{"formula": "ordered Cd0.75Zn0.25Te", "sg": "#115", "xc": "r2SCAN", "remark": "without LO-TO splitting", "ω_max(Γ) [cm-1]": 175}
{"formula": "thallium gold iodide (TlAuI2)", "sg": "#12", "xc": "B1WC", "calculated direct gap Eg,dir [eV]": 2.849}
{"formula": "Ag-Au-Sn compound AgAuSn", "sg": "#216", "xc": "RPA@r²SCAN", "E_f [eV atom⁻¹]": -0.02}
{"formula": "Ba2SrCu3O6", "sg": "C2/m", "case": "+2.4% biaxial strain in the (100) plane, other dimensions held", "xc": "PBEsol", "strain energy [meV atom⁻¹]": 14.20, "⟨σ∥⟩ (tension positive) [GPa]": 6.309}
{"formula": "Rb-Cs-Au-Bi compound RbCsAuBi", "sg": "#40", "xc": "r2SCAN", "lowest Γ-point phonon frequency excluding acoustic modes (imaginary reported as negative) [cm-1]": 23.30}
{"formula": "Ca5Au2O8", "sg": "I4/mmm", "xc": "PBEsol", "remark": "without LO-TO splitting", "ω_max(Γ) [cm-1]": 624}
{"formula": "Cu3Au-type VPt3", "case": "uniaxially strained by +1.5% along [001]", "xc": "PBEsol", "remark": "doubtful", "magnetic moment per atom [μB/atom]": 0.31, "lab value": "unstrained VPt3 (Cu3Au type, Pm-3m): saturation moment per atom = 0.0253 μB (atomically ordered)"}
{"formula": "cadmium magnesium zinc telluride (Cd2Mg3ZnTe6)", "sg": "#1", "xc": "PBEsol", "E_f [eV atom⁻¹]": -0.60}
{"formula": "Ti2HfNbRu4", "sg": "P4/mmm", "xc": "r2SCAN", "electrical resistivity at 300 K [μΩ-cm]": 14.3}
{"formula": "Ti-V-W compound TiVW2", "sg": "#65", "xc": "MACE-MPA-0 (machine-learned potential)", "E_f [eV atom⁻¹]": -0.03}
{"formula": "NaBiSTe", "sg": "#160", "xc": "HSE06", "mass density [g cm⁻³]": 5.769, "average distance from each atom to its closest neighbor [Å]": 2.943, "a-axis length [Å]": 4.240, "c-axis length [Å]": 21.72, "mean distance d_avg of the 6 nearest atoms from the Na site [Å]": 3.122}
{"formula": "Pd-Tl compound Pd2Tl3", "sg": "#164", "case": "biaxial ε∥ = -1.6%, (10-10) plane", "xc": "PBEsol", "lowest Γ-point phonon frequency excluding acoustic modes (imaginary reported as negative) [cm-1]": 57.38}
{"formula": "In3Al2P2Sb3", "sg": "#160", "case": "uniaxially strained by +1.5% along [1-100]", "xc": "r2SCAN", "a-axis length [Å]": 4.363, "c-axis length [Å]": 53.48, "mass density [g cm⁻³]": 4.714, "average distance from each atom to its closest neighbor [Å]": 2.609, "shortest In–neighbor distance in the first coordination shell [Å]": 2.561, "maximum first-shell In–neighbour separation r_max [Å]": 2.804}
{"formula": "lithium silver gallium selenide (LiAgGa2Se4)", "sg": "#82", "xc": "PBEsol", "incompressibility [GPa]": 48}
{"formula": "La-Pd-Al compound LaPdAl", "sg": "#187", "xc": "PBEsol", "remark": "without LO-TO splitting", "ω_max(Γ) [cm-1]": 280}
{"formula": "ordered Hf0.5Zr0.5O2", "sg": "#115", "xc": "r2SCAN", "remark": "without LO-TO splitting", "ω_max(Γ) [cm-1]": 667}
{"formula": "silver zinc indium oxide (AgZn3InO5)", "sg": "#1", "xc": "r²SCAN0", "calculated bandgap [eV]": 2.43}
{"formula": "rubidium lead iridium hydride (RbPbIrH6)", "sg": "#156", "xc": "r2SCAN", "calculated direct gap Eg,dir [eV]": 2.525}
{"formula": "bismuth vanadium oxide (BiVO4)", "sg": "#88", "case": "keeping the InVO4 lattice", "xc": "r2SCAN", "lowest Γ-point phonon frequency excluding acoustic modes (imaginary reported as negative) [cm-1]": 77.74}
{"formula": "Mg-Cu-Zn compound Mg6CuZn", "sg": "#139", "xc": "PBEsol", "lowest Γ-point phonon frequency excluding acoustic modes (imaginary reported as negative) [cm-1]": 58.34, "basal-plane ρe-ph at 300 K [μΩ-cm]": 6.315, "ρph(300 K) along c [μΩ-cm]": 6.207, "λep": 0.364, "electronic mean free path at T = 300 K [nm]": 15.12}
{"formula": "CdHfO3", "sg": "R-3", "xc": "r2SCAN", "average volume per atom [Å³ per atom]": 13.1}
{"formula": "WSTe", "sg": "R3m", "xc": "r²SCAN+D3(BJ)", "average volume per atom [Å³ per atom]": 21.4}
{"formula": "Sc-Cd-Ag compound ScCdAg2", "sg": "#99", "xc": "r²SCAN+SOC", "average volume per atom [Å³ per atom]": 19.3}
{"formula": "CaAl2SiSn", "sg": "#156", "xc": "r2SCAN", "electronic DOS in a window of about ±0.2 eV centered on the Fermi energy [states/eV per atom]": 0.154, "directionally averaged bare plasma frequency [eV]": 2.263, "intraband plasma energy for polarisation parallel to the basal plane [eV]": 2.619, "ωp ∥ c [eV]": 1.280, "ρ × λ (directional average) [10⁻¹⁶ Ω m²]": 55.32, "ab-plane ρ × λ [10⁻¹⁶ Ω m²]": 42.80}